Relaxed structures from a DFT study of the etch step (*Si)3SiBr + HF(g) → (*Si)2SiBrF + *SiH (HF breaking the Si-Si back bond) on Si(111), with one Br on each top Si atom

They can include metastable forms, forms that only their symmetry keeps from distorting, and reference structures, such as a clean host or a free molecule. Many lattices were held, and may come from another functional. Learned potentials proposed many of the starting structures, and made any amorphous part.

A slab (9 Br, 1 F, 10 H and 54 Si atoms), relaxed in r2SCAN+rVV10 with the first 27 atoms held:
74
Lattice="11.531 0 0 -5.7655 9.9861 0 0 0 30" pbc="T T F"
H 1.922 1.11 6
H 5.765 1.11 6
H 9.609 1.11 6
H 0 4.438 6
H 3.844 4.438 6
H 7.687 4.438 6
H -1.922 7.767 6
H 1.922 7.767 6
H 5.766 7.767 6
Si 1.922 1.11 7.496
Si 5.765 1.11 7.496
Si 9.609 1.11 7.496
Si 0 4.438 7.496
Si 3.844 4.438 7.496
Si 7.687 4.438 7.496
Si -1.922 7.767 7.496
Si 1.922 7.767 7.496
Si 5.766 7.767 7.496
Si 0 0 8.28
Si 3.844 0 8.28
Si 7.687 0 8.28
Si -1.922 3.329 8.28
Si 1.922 3.329 8.28
Si 5.766 3.329 8.28
Si -3.844 6.657 8.28
Si 0 6.657 8.28
Si 3.844 6.657 8.28
Si 5.77 3.341 10.632
Si 9.597 3.331 10.631
Si 1.891 3.356 10.611
Si 0.019 6.647 10.634
Si 3.836 6.646 10.63
Si -3.841 6.653 10.628
Si -5.765 9.984 10.624
Si -1.918 9.973 10.631
Si 1.931 9.98 10.63
Si 3.82 2.231 11.335
Si -0.011 2.217 11.404
Si 7.677 2.208 11.429
Si -1.913 5.554 11.413
Si 5.764 5.557 11.426
Si -3.842 8.874 11.408
Si 0.015 8.87 11.417
Si 3.853 8.866 11.411
Si 1.934 5.543 11.479
Si 3.547 2.382 13.639
Si -0.057 2.238 13.753
Si 7.712 2.259 13.792
Si 2.112 5.392 13.845
Si -1.867 5.543 13.762
Si 5.8 5.574 13.776
Si 0.103 8.736 13.769
Si -3.805 8.873 13.758
Si 3.866 8.854 13.763
H 4.642 1.295 14.158
Si 1.825 1.097 14.507
Si 9.602 1.089 14.529
Si 0.062 4.454 14.532
Si 2.016 7.629 14.531
Si -1.885 7.758 14.544
Si 5.806 7.781 14.531
Si 7.735 4.488 14.56
Si 6.075 0.872 14.706
Si 4.138 4.284 14.84
F 5.344 3.341 15.544
Br 2.018 1.169 16.718
Br -0.111 4.427 16.75
Br 1.919 7.846 16.742
Br 9.665 1.112 16.753
Br 7.789 4.524 16.781
Br -1.928 7.778 16.764
Br 5.791 7.791 16.755
Br 5.893 0.865 16.884
Br 3.394 4.759 16.908

A slab (9 Br, 1 F, 10 H and 54 Si atoms), relaxed in r2SCAN+rVV10 with the first 27 atoms held:
74
Lattice="11.531 0 0 -5.7655 9.9861 0 0 0 30" pbc="T T F"
H 1.922 1.11 6
H 5.765 1.11 6
H 9.609 1.11 6
H 0 4.438 6
H 3.844 4.438 6
H 7.687 4.438 6
H -1.922 7.767 6
H 1.922 7.767 6
H 5.766 7.767 6
Si 1.922 1.11 7.496
Si 5.765 1.11 7.496
Si 9.609 1.11 7.496
Si 0 4.438 7.496
Si 3.844 4.438 7.496
Si 7.687 4.438 7.496
Si -1.922 7.767 7.496
Si 1.922 7.767 7.496
Si 5.766 7.767 7.496
Si 0 0 8.28
Si 3.844 0 8.28
Si 7.687 0 8.28
Si -1.922 3.329 8.28
Si 1.922 3.329 8.28
Si 5.766 3.329 8.28
Si -3.844 6.657 8.28
Si 0 6.657 8.28
Si 3.844 6.657 8.28
Si -0.001 0.008 10.627
Si 3.845 0.016 10.598
Si 7.69 0.01 10.627
Si -1.922 3.342 10.633
Si 1.908 3.358 10.63
Si 5.779 3.36 10.63
Si -3.85 6.669 10.638
Si 0.008 6.67 10.639
Si 3.844 6.675 10.635
Si 3.844 2.255 11.329
Si -0.001 2.227 11.419
Si 7.689 2.23 11.42
Si -1.92 5.562 11.424
Si 1.938 5.567 11.448
Si 5.753 5.567 11.448
Si -3.845 8.892 11.407
Si 0.005 8.894 11.409
Si 3.844 8.894 11.419
H 3.844 0.012 12.929
Si 3.842 1.418 13.493
Si -0.003 2.229 13.776
Si 7.693 2.23 13.776
Si -1.917 5.555 13.783
Si 1.918 5.567 13.82
Si 5.775 5.557 13.821
Si -3.878 8.83 13.767
Si 0.037 8.839 13.769
Si 3.845 8.885 13.774
Si 9.611 1.126 14.54
Si -1.919 7.773 14.55
Si 1.928 7.782 14.543
Si 5.76 7.775 14.543
Si 1.833 1.033 14.57
Si 5.851 1.043 14.57
Si 0.001 4.443 14.564
Si 7.698 4.443 14.566
F 3.827 3.2 14.886
Si 3.844 4.816 14.891
Br 1.954 1.245 16.775
Br 9.607 1.191 16.765
Br 5.719 1.257 16.774
Br 0.022 4.495 16.787
Br 7.685 4.495 16.789
Br -1.919 7.808 16.775
Br 1.836 7.983 16.759
Br 5.854 7.981 16.758
Br 3.85 5.101 17.071

A slab (9 Br, 1 F, 10 H and 54 Si atoms), relaxed in r2SCAN+rVV10 with the first 27 atoms held:
74
Lattice="11.531 0 0 -5.7655 9.9861 0 0 0 30" pbc="T T F"
H 1.922 1.11 6
H 5.765 1.11 6
H 9.609 1.11 6
H 0 4.438 6
H 3.844 4.438 6
H 7.687 4.438 6
H -1.922 7.767 6
H 1.922 7.767 6
H 5.766 7.767 6
Si 1.922 1.11 7.496
Si 5.765 1.11 7.496
Si 9.609 1.11 7.496
Si 0 4.438 7.496
Si 3.844 4.438 7.496
Si 7.687 4.438 7.496
Si -1.922 7.767 7.496
Si 1.922 7.767 7.496
Si 5.766 7.767 7.496
Si 0 0 8.28
Si 3.844 0 8.28
Si 7.687 0 8.28
Si -1.922 3.329 8.28
Si 1.922 3.329 8.28
Si 5.766 3.329 8.28
Si -3.844 6.657 8.28
Si 0 6.657 8.28
Si 3.844 6.657 8.28
Si 0.001 0 10.627
Si -1.92 3.328 10.628
Si 1.922 3.328 10.628
Si 5.766 3.328 10.628
Si -3.842 6.658 10.628
Si 0.001 6.656 10.627
Si 3.845 6.658 10.628
Si -1.922 9.985 10.628
Si 1.923 9.985 10.628
Si 0.001 2.219 11.415
Si 3.845 2.218 11.413
Si 7.689 2.218 11.413
Si -1.92 5.547 11.413
Si 1.924 5.547 11.413
Si 5.768 5.547 11.413
Si -3.844 8.876 11.415
Si 0.001 8.875 11.413
Si 3.846 8.877 11.414
Si 0.001 2.218 13.77
Si 3.842 2.217 13.768
Si 7.691 2.217 13.768
Si -1.918 5.548 13.768
Si 1.922 5.548 13.768
Si 5.767 5.55 13.768
Si -3.843 8.877 13.769
Si 0.002 8.872 13.767
Si 3.845 8.876 13.769
Si 1.922 1.109 14.54
Si 5.767 1.107 14.527
Si 9.612 1.107 14.54
Si 0.002 4.436 14.538
Si 3.845 4.438 14.529
Si 7.69 4.438 14.529
Si -1.922 7.767 14.537
Si 1.925 7.766 14.538
Si 5.767 7.768 14.539
Br 1.927 1.112 16.763
Br 5.771 1.08 16.757
Br 9.607 1.112 16.763
Br 0.002 4.435 16.761
Br 3.832 4.449 16.76
Br 7.705 4.449 16.76
Br -1.923 7.769 16.76
Br 1.926 7.767 16.761
Br 5.768 7.764 16.762
H 5.768 3.303 18.268
F 5.766 3.302 19.197

A slab (9 Br, 1 F, 10 H and 54 Si atoms), relaxed in r2SCAN+rVV10 with the first 27 atoms held:
74
Lattice="11.531 0 0 -5.7655 9.9861 0 0 0 30" pbc="T T F"
H 1.922 1.11 6
H 5.765 1.11 6
H 9.609 1.11 6
H 0 4.438 6
H 3.844 4.438 6
H 7.687 4.438 6
H -1.922 7.767 6
H 1.922 7.767 6
H 5.766 7.767 6
Si 1.922 1.11 7.496
Si 5.765 1.11 7.496
Si 9.609 1.11 7.496
Si 0 4.438 7.496
Si 3.844 4.438 7.496
Si 7.687 4.438 7.496
Si -1.922 7.767 7.496
Si 1.922 7.767 7.496
Si 5.766 7.767 7.496
Si 0 0 8.28
Si 3.844 0 8.28
Si 7.687 0 8.28
Si -1.922 3.329 8.28
Si 1.922 3.329 8.28
Si 5.766 3.329 8.28
Si -3.844 6.657 8.28
Si 0 6.657 8.28
Si 3.844 6.657 8.28
Si 0 0 10.627
Si -1.921 3.328 10.628
Si 1.922 3.328 10.628
Si 5.766 3.328 10.628
Si -3.843 6.657 10.628
Si 0.001 6.657 10.627
Si 3.845 6.657 10.628
Si -1.921 9.985 10.628
Si 1.922 9.985 10.628
Si 0.001 2.218 11.414
Si 3.844 2.217 11.413
Si 7.689 2.217 11.413
Si -1.92 5.547 11.412
Si 1.923 5.547 11.412
Si 5.767 5.547 11.415
Si -3.843 8.876 11.413
Si 0.001 8.875 11.415
Si 3.845 8.876 11.413
Si 0.001 2.218 13.768
Si 3.845 2.215 13.767
Si 7.688 2.215 13.767
Si -1.918 5.548 13.767
Si 1.922 5.548 13.767
Si 5.767 5.545 13.772
Si -3.841 8.877 13.767
Si 0.001 8.875 13.769
Si 3.843 8.877 13.768
Si 1.923 1.109 14.537
Si 5.767 1.107 14.537
Si 9.611 1.109 14.537
Si 0.002 4.436 14.536
Si 3.843 4.435 14.531
Si 7.693 4.435 14.531
Si -1.92 7.766 14.538
Si 1.923 7.765 14.538
Si 5.767 7.767 14.528
Br 1.926 1.11 16.761
Br 5.767 1.113 16.76
Br 9.608 1.112 16.761
Br 0.003 4.437 16.759
Br 3.833 4.428 16.76
Br 7.703 4.428 16.76
Br -1.926 7.764 16.761
Br 1.929 7.765 16.761
Br 5.768 7.805 16.763
H 5.768 5.673 18.293
F 5.772 5.544 19.213

A slab (9 Br, 1 F, 10 H and 54 Si atoms), relaxed in r2SCAN+rVV10 with the first 27 atoms held:
74
Lattice="11.531 0 0 -5.7655 9.9861 0 0 0 30" pbc="T T F"
H 1.922 1.11 6
H 5.765 1.11 6
H 9.609 1.11 6
H 0 4.438 6
H 3.844 4.438 6
H 7.687 4.438 6
H -1.922 7.767 6
H 1.922 7.767 6
H 5.766 7.767 6
Si 1.922 1.11 7.496
Si 5.765 1.11 7.496
Si 9.609 1.11 7.496
Si 0 4.438 7.496
Si 3.844 4.438 7.496
Si 7.687 4.438 7.496
Si -1.922 7.767 7.496
Si 1.922 7.767 7.496
Si 5.766 7.767 7.496
Si 0 0 8.28
Si 3.844 0 8.28
Si 7.687 0 8.28
Si -1.922 3.329 8.28
Si 1.922 3.329 8.28
Si 5.766 3.329 8.28
Si -3.844 6.657 8.28
Si 0 6.657 8.28
Si 3.844 6.657 8.28
Si 0.001 0 10.627
Si -1.92 3.326 10.628
Si 1.924 3.327 10.628
Si 5.767 3.328 10.627
Si -3.841 6.656 10.628
Si 0.002 6.654 10.627
Si 3.845 6.657 10.628
Si -1.92 9.984 10.628
Si 1.922 9.985 10.628
Si 0.003 2.219 11.415
Si 3.846 2.217 11.414
Si 7.689 2.217 11.414
Si -1.919 5.544 11.416
Si 1.925 5.546 11.414
Si 5.767 5.546 11.414
Si -3.843 8.875 11.415
Si 0.002 8.873 11.415
Si 3.846 8.877 11.413
Si 0.002 2.216 13.77
Si 3.847 2.218 13.768
Si 7.69 2.217 13.769
Si -1.918 5.545 13.772
Si 1.926 5.544 13.768
Si 5.769 5.546 13.769
Si -3.843 8.875 13.769
Si 0.003 8.873 13.77
Si 3.845 8.873 13.768
Si 1.926 1.108 14.537
Si 5.768 1.106 14.534
Si 9.611 1.105 14.535
Si 0.005 4.435 14.539
Si 3.849 4.435 14.536
Si 7.691 4.436 14.538
Si -1.92 7.765 14.536
Si 1.924 7.762 14.537
Si 5.768 7.765 14.536
Br 1.928 1.108 16.763
Br 5.775 1.102 16.759
Br 9.614 1.107 16.76
Br 0.01 4.434 16.764
Br 3.851 4.434 16.759
Br 7.69 4.438 16.763
Br -1.919 7.766 16.762
Br 1.93 7.763 16.761
Br 5.767 7.761 16.76
F 3.524 4.046 21.86
H 3.185 3.256 22.194

A slab (9 Br, 1 F, 10 H and 54 Si atoms), relaxed in r2SCAN+rVV10 with the first 27 atoms held:
74
Lattice="11.531 0 0 -5.7655 9.9861 0 0 0 30" pbc="T T F"
H 1.922 1.11 6
H 5.765 1.11 6
H 9.609 1.11 6
H 0 4.438 6
H 3.844 4.438 6
H 7.687 4.438 6
H -1.922 7.767 6
H 1.922 7.767 6
H 5.766 7.767 6
Si 1.922 1.11 7.496
Si 5.765 1.11 7.496
Si 9.609 1.11 7.496
Si 0 4.438 7.496
Si 3.844 4.438 7.496
Si 7.687 4.438 7.496
Si -1.922 7.767 7.496
Si 1.922 7.767 7.496
Si 5.766 7.767 7.496
Si 0 0 8.28
Si 3.844 0 8.28
Si 7.687 0 8.28
Si -1.922 3.329 8.28
Si 1.922 3.329 8.28
Si 5.766 3.329 8.28
Si -3.844 6.657 8.28
Si 0 6.657 8.28
Si 3.844 6.657 8.28
Si 1.908 3.321 10.648
Si 5.757 3.344 10.629
Si 9.593 3.316 10.628
Si 3.848 6.643 10.629
Si -3.76 6.708 10.565
Si 1.904 9.977 10.624
Si 5.745 9.98 10.627
Si 3.85 0.049 10.653
Si 0.042 6.64 10.654
Si 5.867 5.608 11.244
Si -0.021 2.207 11.427
Si 7.663 2.207 11.409
Si -1.906 5.541 11.386
Si -3.841 8.897 11.386
Si -0.014 8.869 11.425
Si 3.82 8.862 11.408
Si 3.828 2.27 11.514
Si 1.955 5.508 11.514
H 4.516 4.811 13.454
Si 5.814 5.572 13.536
Si -2.01 5.518 13.725
Si -3.913 8.808 13.724
Si -0.068 2.178 13.786
Si 7.616 2.172 13.762
Si -0.058 8.844 13.782
Si 3.767 8.837 13.761
Si 3.752 2.193 13.921
Si 1.856 5.481 13.921
Si 1.82 0.999 14.546
Si 9.532 1.063 14.539
Si -0.141 4.402 14.545
Si 7.604 4.394 14.481
Si -1.989 7.726 14.52
Si 5.683 7.711 14.482
Si 5.698 1.07 14.58
Si 1.853 7.728 14.579
Si 3.424 4.195 15.178
F 4.759 4.964 15.672
Br 1.663 0.714 16.741
Br -0.472 4.406 16.74
Br 7.522 4.401 16.701
Br 5.65 7.642 16.701
Br -1.983 7.728 16.742
Br 9.47 1.025 16.762
Br 5.671 1.082 16.805
Br 1.852 7.693 16.805
Br 2.797 3.835 17.274

A slab (9 Br, 1 F, 10 H and 54 Si atoms), relaxed in r2SCAN+rVV10 with the first 27 atoms held:
74
Lattice="11.531 0 0 -5.7655 9.9861 0 0 0 30" pbc="T T F"
H 1.922 1.11 6
H 5.766 1.11 6
H 9.609 1.11 6
H 0 4.438 6
H 3.844 4.438 6
H 7.687 4.438 6
H -1.922 7.767 6
H 1.922 7.767 6
H 5.766 7.767 6
Si 1.922 1.11 7.496
Si 5.766 1.11 7.496
Si 9.609 1.11 7.496
Si 0 4.438 7.496
Si 3.844 4.438 7.496
Si 7.687 4.438 7.496
Si -1.922 7.767 7.496
Si 1.922 7.767 7.496
Si 5.766 7.767 7.496
Si 0 0 8.28
Si 3.844 0 8.28
Si 7.687 0 8.28
Si -1.922 3.329 8.28
Si 1.922 3.329 8.28
Si 5.766 3.329 8.28
Si -3.844 6.658 8.28
Si 0 6.658 8.28
Si 3.844 6.658 8.28
Si -1.905 3.315 10.628
Si 1.933 3.339 10.63
Si 5.78 3.32 10.647
Si 3.84 6.642 10.63
Si -0.08 6.704 10.565
Si -5.748 9.976 10.624
Si 1.942 9.978 10.628
Si 3.838 0.044 10.653
Si 7.646 6.64 10.653
Si 1.824 5.604 11.245
Si 0.026 2.206 11.408
Si 7.71 2.206 11.427
Si -1.936 5.54 11.386
Si -3.83 8.868 11.427
Si 0 8.893 11.386
Si 3.869 8.86 11.409
Si 3.863 2.266 11.513
Si 5.735 5.507 11.512
H 3.177 4.825 13.458
Si 1.873 5.577 13.538
Si -1.83 5.519 13.725
Si 0.072 8.813 13.725
Si 0.073 2.172 13.762
Si 7.757 2.179 13.786
Si -3.784 8.842 13.784
Si 3.922 8.837 13.762
Si 3.937 2.194 13.92
Si 5.834 5.48 13.919
Si 5.87 1.002 14.546
Si 9.69 1.064 14.539
Si 0.087 4.393 14.483
Si 7.833 4.403 14.544
Si -1.85 7.726 14.52
Si 2.005 7.715 14.484
Si 1.992 1.069 14.579
Si 5.836 7.726 14.579
Si 4.263 4.197 15.172
F 2.932 4.966 15.674
Br 6.033 0.711 16.741
Br 0.169 4.399 16.703
Br 8.167 4.411 16.739
Br 2.04 7.64 16.703
Br -1.852 7.732 16.742
Br 9.753 1.028 16.762
Br 2.021 1.086 16.805
Br 5.837 7.692 16.804
Br 4.899 3.83 17.265
